VNi2 [Cmcm] by r2SCAN -> energy of formation -0.21 eV/atom
LiPtSn [P6₃/mmc, hexagonal] by a learned potential, on a structure that the potential relaxed and DFT didn't -> volume by a learned potential, on a structure that it relaxed and DFT didn't 16.86 Å³ per atom, formation energy by a learned potential, on a structure that it relaxed and DFT didn't -0.632 eV per atom, energy above rivals by a learned potential, on a structure that it relaxed and DFT didn't 3 meV per atom
FeGaO₃ [Cm, monoclinic] by r²SCAN+U -> shear modulus 71 GPa, Young's modulus 186 GPa
ScAlNb₂Te₆ [P1̄, triclinic] by r²SCAN+rVV10 -> energy of formation -0.67 eV/atom
Y₂Fe₃Ir [R3̄m, rhombohedral] by r2SCAN -> net moment 1.12 μB/atom
TiV₂C (110) [P4/nmm, tetragonal] by r2SCAN -> surface energy 2.19 J/m2
Fe₄Pt₅ [I4/mmm, tetragonal] by r2SCAN (remark: the magnetic order is undecided) -> net moment 1.66 μB/atom
Sr3La2As4 [Cmcm] by r2SCAN -> energy of formation -1.52 eV/atom
ZnNiZrO5 [Pbam] by a learned potential, harmonic, on a structure that the potential relaxed and DFT didn't -> lowest optical phonon at Γ (negative if imaginary) by a learned potential 87 cm⁻¹, highest phonon at Γ without the LO shift by a learned potential 764 cm⁻¹, lowest phonon among the waves that double the cell (negative if imaginary) by a learned potential 67 cm⁻¹, most imaginary phonon (negative, or 0 if there is none) by a learned potential 0 cm⁻¹, top of the phonon spectrum by a learned potential 764 cm⁻¹, mean phonon frequency by a learned potential 401 cm⁻¹
NbO [Pm3̄m, cubic] by r2SCAN -> net moment 0.00 μB/atom
Nb4Al8C17 [P-3], no spin by r²SCAN+rVV10 -> density 3.98 g/cm³, cohesive energy 6.66 eV/atom, states at Fermi level 0.143 per eV per atom
YCu₃O₃ [R3̄c, rhombohedral] by r2SCAN -> energy of formation -1.60 eV/atom